We ran GGA-PBEsol on ZrTiNi2InSb in Fdd2 and found that its Ti2Ni2InSb–Zr2Ni2InSb mixing energy (I-42d endmembers as reference) is 15.04 meV/atom.